cubic yttrium sesquioxide, P hopping between interstitial positions, path: the lowest for long-range travel, charge -1 by r²SCAN (remark: a rival form or path lies close; not checked against measurements) => migration barrier at a hydrostatic volume change of -1.5% 1.216 eV, migration barrier at a hydrostatic volume change of +1.5% 1.105 eV, migration barrier at -2% biaxial strain in the (001) plane in the most favourable orientation 1.294 eV, migration barrier at +2% biaxial strain in the (001) plane in the most favourable orientation 1.041 eV, migration barrier at -1% strain under uniaxial stress along [110] in the most favourable orientation 1.190 eV, migration barrier at +1% strain under uniaxial stress along [110] in the most favourable orientation 1.169 eV
rutile SnO2 [P42/mnm], He migration by the interstitial mechanism, path: the lowest for long-range travel along one line, charge 0 by r²SCAN (remark: not checked against measurements) => migration barrier at a hydrostatic volume change of -1.5% 0.137 eV, migration barrier at a hydrostatic volume change of +1.5% 0.113 eV, migration barrier at -2% biaxial strain in the (001) plane 0.163 eV, migration barrier at +2% biaxial strain in the (001) plane 0.095 eV, migration barrier at -1% strain under uniaxial stress along [100] in the most favourable orientation 0.153 eV, migration barrier at +1% strain under uniaxial stress along [100] in the most favourable orientation 0.146 eV
W (wolfram) [Im-3m], W-vacancy-assisted migration of W-site Ta, path: the lowest for long-range travel by GGA-PBEsol (remark: this method missed its lab check) => migration barrier at a hydrostatic volume change of -1.5% 1.757 eV, migration barrier at a hydrostatic volume change of +1.5% 1.717 eV, migration barrier at -2% biaxial strain in the (110) plane in the most favourable orientation 1.621 eV, migration barrier at +2% biaxial strain in the (110) plane in the most favourable orientation 1.587 eV, migration barrier at -1% strain under uniaxial stress along [100] in the most favourable orientation 1.734 eV, migration barrier at +1% strain under uniaxial stress along [100] in the most favourable orientation 1.724 eV
alpha-beryllium monoxide, Li hopping between interstitial positions, path: the lowest for long-range travel within one plane, charge +1 by r²SCAN (remark: not checked against measurements) => migration barrier at a hydrostatic volume change of -1.5% 1.463 eV, migration barrier at a hydrostatic volume change of +1.5% 1.305 eV, migration barrier at -2% biaxial strain in the (001) plane 1.278 eV, migration barrier at +2% biaxial strain in the (001) plane 1.464 eV, migration barrier at -1% strain under uniaxial stress along [100] 1.364 eV, migration barrier at +1% strain under uniaxial stress along [100] 1.399 eV
tetragonal germanium(IV) oxide, O-vacancy-assisted migration of O-site S, path: the lowest for long-range travel within one plane, charge +2 by r²SCAN (remark: a rival form or path lies close; not checked against measurements) => migration barrier at a hydrostatic volume change of -1.5% 2.243 eV, migration barrier at a hydrostatic volume change of +1.5% 2.117 eV, migration barrier at -2% biaxial strain in the (001) plane 2.247 eV, migration barrier at +2% biaxial strain in the (001) plane 2.075 eV, migration barrier at -1% strain under uniaxial stress along [100] in the most favourable orientation 2.191 eV, migration barrier at +1% strain under uniaxial stress along [100] in the most favourable orientation 2.168 eV
cubic scandium sesquioxide, Pt hopping between interstitial positions, path: the lowest for long-range travel, charge +2 by r²SCAN (remark: a rival form or path lies close; not checked against measurements) => migration barrier at a hydrostatic volume change of -1.5% 1.448 eV, migration barrier at a hydrostatic volume change of +1.5% 1.246 eV, migration barrier at -2% biaxial strain in the (001) plane in the most favourable orientation 1.884 eV, migration barrier at +2% biaxial strain in the (001) plane in the most favourable orientation 1.335 eV, migration barrier at -1% strain under uniaxial stress along [110] in the most favourable orientation 1.392 eV, migration barrier at +1% strain under uniaxial stress along [110] in the most favourable orientation 1.317 eV